With r2SCAN meta-GGA, we obtain for Na2IrF6 (space group P-31m) (at 5 GPa) a total magnetic moment per atom of 0.11 μ_B/atom.